amorphous In-Ga-Zn oxide (In:Ga:Zn = 3:1:1), O atom (bonded to 2 In and 2 Zn at 1.97 to 2.14 Å), defect-free, quenched sample 6 by r2SCAN with semicore states (remark: such values missed their lab check; a learned potential made the glass) -> electric quadrupole coupling constant C_Q of the O-17 nucleus 3.16 MHz
H3PO4-assisted hydrolysis of the Ge–Ge bond in the germanium cluster model GeH2(OH)-GeH3 in aqueous solution, 3 additional explicit water molecules, 1 M etchant, direct pathway without adduct formation by ωB97M-V/C-PCM//B3LYP-D4 (remark: this method missed its lab check; ωB97M-V's barriers for Ge and SiGe are far above those from measured etch rates) -> Gibbs free energy of activation ΔG‡ at 25 °C for the greatest climb from the reactants or any previously reached minimum 164.5 kJ/mol, log10 k (Eyring, per bond, k in s⁻¹, 25 °C, 1 M etchant) -16.0
amorphous InGaZnO4 with a low mass density of 5.24 g cm⁻³, Zn atom (with a share of the trapped electrons; neighbours O at 1.94, 1.97 and 2.12 Å; nearest metal Ga at 2.47 Å; 1.73 Å from the defect) at an O vacancy holding one H (charge -1; as H on metal; the missing O was bonded to 1 In, 1 Ga and 1 Zn; nearest metals Ga at 1.5 Å, Zn at 1.7 Å, In at 2.3 Å, Zn at 3.0 Å and Zn at 3.3 Å) by r²SCAN (remark: a learned potential made the glass; it may ionize in a larger cell; metals trap two of the electrons, and in HSE06 such forms are almost never as stable as charge +1) -> change in s-orbital occupation in the atomic sphere relative to the same atom in the defect-free structure 0.07
zinc-blende GaAs [F-43m], Re on Ga's site, charge 0, atom: As with 1 Re at 2.40 Å and 3 Ga at 2.48 Å, 2.4 Å from the defect by PBEsol ΔSCF on r2SCAN geometries (remark: such values missed their lab check; one k-point can split like atoms by about 0.3 eV) -> change in arsenic 3d binding energy from its perfect-crystal value -0.09 eV
the gas-phase oxidative addition Rh(EtCp)(CO) + PH3 → RhH(EtCp)(PH2)(CO) by PBE0-D3(BJ)//ωB97X-D3(BJ) (remark: the same calculation in ωB97M-V missed its lab check on transition metals' reaction enthalpies) -> heat of reaction ΔH at 298 K -181.0 kJ/mol
α-Al2O3 [R-3c], Ta interstitial, lowest formation energy configuration for each q by r²SCAN (remark: the supercell may bias an open shell's anisotropy; not checked against measurements) -> min eig(Pij), elastic dipole tensor, q = +1, EF − E_VBM = 0 (positive for expansion) 34.5 eV, middle principal elastic dipole moment at charge +1, Fermi level at VBM (sign convention: positive expands the crystal) 34.5 eV, largest principal elastic dipole component, q = +1, Fermi level referenced to and set at the VBM (positive sign for lattice dilation) 41.7 eV
diffusion of the pair of substitutional Al and a vacancy on Si sites along the (112)[1-10] symmetric tilt grain boundary in C11b WSi2 by RPBE (remark: not checked against measurements) -> E_seg relative to the same defect in bulk WSi2 (negative = bound) -1.49 eV
Pca2_1 Hf0.5Zr0.5O2 (001) slab in vacuum (6 cation layers), polarization parallel to c, Hf and Zr on alternate planes, 1×2 cell, 2 × (OH⁻ added at the polarization's positive face, H⁺ added at its negative face), 1 Zn substituting Hf and 1 O vacancy per 53 Å² cell, dopants in the outermost cation layer at the polarization's negative face by PBEsol on r2SCAN+rVV10 geometries (remark: not checked against measurements; includes a lasting rearrangement of the host) -> Zn incorporation energy (source: wurtzite ZnO, sink: monoclinic HfO2) -0.170 eV per Zn
hydrogenated amorphous silicon, with 10% H (modelled as H12Si108), one Kr atom, at one cell's bottleneck, in a ring of 11 Si atoms, centred 1.74 Å from the nearest atom of the undisturbed glass, closest contact Kr to H 2.46 Å, at the transition state by r2SCAN+rVV10 (remark: a learned potential made the glass; bonds of the glass change) -> krypton partial charge from Bader analysis -0.06 e, Δr_max of the host atoms 2.13 Å, glass strain energy 2.75 eV
diamond cubic Si, S substitutional adjacent to a Zn substitutional, total magnetic moment 1 μB for q = +1 and 0 μB for q = 0 by HISS -> ΔQ (+1/0) 1.43 amu^½ Å, ΔR_max between charge states +1 and 0 0.09 Å
diffusion of the pair of substitutional Cu and a vacancy on Al sites along the Σ5 (310)[001] symmetric tilt grain boundary in L12 Al3Sc by RPBE (remark: not checked against measurements) -> ΔEm ([001]) 1.12 eV, ΔEm ([1-30]) 2.01 eV, minimum migration barrier over directions, relative to the bulk value 0.12 eV, migration barrier in the easiest direction minus the bulk's, plus the segregation energy -1.34 eV
amorphous In-Ga-Zn oxide (In:Ga:Zn = 1:3:6), O atom (bonded to 2 Ga and 1 Zn; 3.73 Å from the defect) at interstitial H (charge -1; as H on metal; nearest metals Zn at 1.6 Å, Zn at 1.7 Å, Zn at 2.8 Å, Zn at 2.8 Å and Ga at 2.9 Å) by r²SCAN (remark: not checked against measurements; a learned potential made the glass; usually not the lowest form at this charge; includes a lasting rearrangement of the glass; without the cell's charged background, about 0.2 eV higher per unit of positive charge; with the core hole its sign may differ) -> initial-state ΔBE(O 1s) vs. the O mean in the defect-free film 0.30 eV, defect-induced initial-state shift in the O 1s binding energy of the same atom 0.00 eV
reaction of SiH(OH)2-H with F⁻ in water that breaks the Si–H bond, microsolvated by 3 extra waters, 1 mol/L etchant, associative route by r2SCAN-D4/SMD//B3LYP-D4 (remark: this method missed its lab check) -> ΔGRC relative to isolated reactants (T = 25 °C) 6.9 kJ/mol, G(TS1) − G(separated reactants) for Si–F formation at 25 °C 38.2 kJ/mol, relative free energy ΔG of the adduct IM1 at 25 °C (separated reactants taken as zero) 27.1 kJ/mol, free energy of the second transition state (Si–H bond breaking) relative to the isolated reactants at 25 °C 57.1 kJ/mol, Gibbs free energy of the second intermediate (bond cleaved, new group on the central atom) relative to the separated reactants at 25 °C 29.9 kJ/mol, free energy of the product complex with respect to the isolated reactants at 25 °C -73.6 kJ/mol
amorphous In-Ga-Zn-O (In:Ga:Zn = 10:1:1), O atom (bonded to 2 In and 1 Ga; 2.77 Å from the defect) at an O vacancy holding two H (charge +2; as one H on metal and a hydroxyl; the missing O was bonded to 2 In and 1 Ga; nearest metals Ga at 1.8 Å, In at 2.0 Å, In at 2.3 Å, In at 3.2 Å and In at 3.5 Å) by r²SCAN (remark: not checked against measurements; a learned potential made the glass; without the cell's charged background, about 0.2 eV higher per unit of positive charge; with the core hole its sign may differ) -> initial-state ΔBE(O 1s) vs. the O mean in the defect-free film 0.26 eV, defect-induced initial-state shift in the O 1s binding energy of the same atom 0.21 eV
tetragonal PbZr0.5Ti0.5O3(001) thin film (space group P4mm) with chromium (001) top and bottom electrodes shorted together, 16 cation planes thick, ending in (Zr,Ti)O2 below and PbO above, ordered alloy, bcc Cr strained to fit the film, abrupt single-domain model, polarized away from the top interface, at the interface that the polarization points toward by r2SCAN+rVV10 (remark: not checked against measurements) -> surface density of contacts between the film's Zr and the electrode's Cr 15.7 per nm², shortest distance from a film zirconium atom to an electrode chromium atom 2.74 Å, mean contact distance d(Zr_film–Cr_electrode) 2.81 Å
N-doped Pca2₁ HfO2 with N substituting on 3.12% of the anion sublattice and compensating O vacancies on 1.56% of O sites, (111) film at 0% biaxial strain, Hf32O61N2 cell, lowest unconstrained path found for polarization reversal in 32 formula units by HSE06 on r2SCAN+rVV10 geometries (remark: not checked against measurements) -> ferroelectric switching barrier 60.3 meV per formula unit
O diffusion along the coherent interface of Cu(111) with two sheets of h-BN, 1:1 lattice match, 0° rotation, strains of 0.7% and 0.7% in BN by rev-vdW-DF2 (remark: the same calculation in r2SCAN missed its lab check; an idealized interface) -> interstitial O Em ∥ [-101] 0.60 eV, interstitial O Em ∥ [1-21] 0.60 eV
SiHCl3 adsorbed on Rh(100) by rev-vdW-DF2 (remark: some starts fell apart, so it may be short-lived) -> vibrational zero-point energy change accompanying adsorption 0 eV, Bader charge on the adsorbate (net) 0.03 e, change in work function due to adsorption of one adsorbate per 1.16 nm² -0.97 eV, wavenumber of the stiffest harmonic adsorbate mode 2228 1/cm
N diffusing along a symmetric Σ5 (310)[001] tilt boundary in BCC tungsten by RPBE (remark: the same calculation in r2SCAN missed its lab check) -> interstitial N Em ∥ [001] 1.10 eV, interstitial N Em ∥ [1-30] 1.38 eV
Pca2_1 ZrO2 (011) slab in vacuum (8 cation layers), polar c axis, 3 O replaced with F (2 F per O) on each face of a 38 Å² surface cell by r2SCAN+rVV10 (remark: not checked against measurements; includes the effect of the field from its faces' net charge) -> surface excess energy per unit area, averaged over the top and bottom surfaces and referenced to the crystal and free HF and H2O at 0 K -0.821 J m-2, E − E_ref (ref.: bulk monoclinic P21/c with isolated HF and H2O at 0 K) -207.6 meV per cation
HCHO(ad) on a Ru(0001) slab preloaded with 2.5 acac ligands per nm², 1.59 nm² cell, acac: acetylacetonate by rev-vdW-DF2 (remark: this method missed its lab check on clean surfaces; the clean surface's cell may differ in width) -> coverage-induced change in adsorption energy from the clean surface (positive if weaker) 0.05 eV
reaction AlH3(N(CH3)3)* → AlH2(N(CH3)3)* + H* on Al/Co-terminated CoAl(110) precovered with 6.6 Cl per nm², cell cross-section 0.91 nm^2 by r2SCAN+rVV10//rev-vdW-DF2 (remark: the same calculation in rev-vdW-DF2 missed its lab check on clean surfaces' barriers; the layer rearranges into a higher form than its reference, and a lower one may exist; the energy of spin polarization is rev-vdW-DF2's; the slab's lower magnetic state isn't used) -> Ea from the adsorbed reactant 0.16 eV
amorphous In-Ga mixed oxide with a molar In-to-Ga ratio of 1:5, O atom (bonded to 1 In and 2 Ga at 1.85 to 2.23 Å), defect-free, melt-quenched sample 5 by r2SCAN with semicore states (remark: such values missed their lab check; a learned potential made the glass) -> electric quadrupole coupling constant C_Q of the O-17 nucleus 4.56 MHz
Na on Ti's site in amorphous TiB2, mean over sites by r²SCAN (remark: not checked against measurements; a learned potential made the glass) -> substitutional energy with respect to bulk sodium and bulk titanium 3.56 eV
CH2NH2* → CHNH2* + H* on Al/Ru-terminated RuAl(110) by rev-vdW-DF2 (remark: not checked against measurements) -> ΔEr (each adsorbed species calculated separately) -0.28 eV
In_6/m-HfO2(-111) with 2.3 terminal OH/nm² and 2.3 bridging OH/nm², unreacted with the surface by r2SCAN+rVV10 (remark: this method missed its lab check; the flat form isn't level) -> heaped or upright form energy, taken relative to the flat-lying form -0.44 eV
amorphous In-Ga-Zn-O (In:Ga:Zn = 1:4:1), O atom (bonded to 1 In, 1 Ga and 1 Zn; 3.32 Å from the defect) at an O vacancy holding one H (charge -1; as H on metal; the missing O was bonded to 1 In and 2 Ga; nearest metals In at 1.8 Å, Ga at 1.8 Å, Ga at 2.4 Å, Ga at 3.2 Å and Ga at 3.3 Å) by r²SCAN (remark: not checked against measurements; a learned potential made the glass; metals trap two of the electrons, and in HSE06 such forms are almost never as stable as charge +1; without the cell's charged background, about 0.2 eV higher per unit of positive charge; with the core hole its sign may differ) -> initial-state ΔBE(O 1s) vs. the O mean in the defect-free film -0.82 eV, defect-induced initial-state shift in the O 1s binding energy of the same atom -0.21 eV
wurtzite AlN, Mg incorporated on the Al sublattice adjacent to Mg incorporated on the Al sublattice, charge +1, spin 3/2, about C1 symmetry, nucleus: Al with 4 N at 1.87 to 1.90 Å, 3.75 Å from the atom with the most spin by r2SCAN on HSE06 geometries (remark: the isotropic part lacks core polarization) -> a_iso(²⁷Al) -8.70 MHz, axial part b of the aluminum-27 hyperfine interaction (A∥ = A_iso + 2b) 0.33 MHz
one additional O atom incorporated in an amorphous Ta39Al14N47 matrix, averaged over supercells, no ZPE correction by r²SCAN (remark: not checked against measurements; a most stable site has a host atom moved to another place, and a lower one may have been missed; a lower path may have been missed; an unconverged hop may be higher; the glass itself settled at a site, which makes this unsure; for H in metallic glasses such barriers are mostly above the measured ones; a learned potential made the glass) -> Ea,diff 2.66 eV
reactant-side complex (gas-phase ligand exchange, WH2Cl4 + BH3 → WH3Cl3 + BH2Cl), 2S+1 = 1 by r2SCAN-D4//ωB97X-D3(BJ) (remark: not checked against measurements) -> ΔH_298 with respect to the isolated reactants -100.3 kJ/mol
hexagonal ZrB2 [P6/mmm], Na diffusing by the vacancy mechanism, Zr sublattice, paired with V_Zr, rich limits at the elemental references or the onset of spontaneous vacancy formation, other compounds not considered by r²SCAN (remark: this method missed its lab check; may not be converged with the cell's size; a lower, disordered structure isn't counted; diffusion in real samples may be far faster) -> Q with thermal equilibrium vacancies (Zr-rich limit) 10.62 eV, Q with thermal equilibrium vacancies (B-rich limit) 7.42 eV
TS geometry for migration of atomic oxygen into the TiSi(210) surface terminated by both Si and Ti, axes b < c < a, the most weakly bound atom of an adsorbed layer of 5.1 O atoms/nm² (5 per cell), with the others left on the surface, between its most stable site up to 2.15 Å deep and that 2.15 to 4.3 Å deep by rev-vdW-DF2 -> magnitude of the largest host-atom displacement from all O in the simulation cell 0.48 Å, host-lattice strain energy per cell due to all O atoms 2.25 eV